TiSi2 (titanium disilicide) in Cmcm, orthorhombic, interstitial I (I_i) diffusion, parallel to [001], the direction of highest diffusivity, in I2 gas at 1 bar, treated as a dilute solid solution with no compound phases, at equilibrium I replaces one Si and pushes it off its site by PBEsol + harmonic transition-state theory on rescaled r2SCAN geometries and vibrations (remark: not checked against measurements; the lowest interstitial has a host atom off its site, which may take a high barrier to reach; the small cell strains the interstitial, raising its energy; the small cell strains the saddle, raising its energy; a lower path may have been missed; reaching this path from the most stable site may cost more) => log10 permeability in atoms/(m·s) at 100 °C -127.3, log10 permeability in atoms/(m·s) at 400 °C -63.1, log10 permeability in atoms/(m·s) at 800 °C -33.2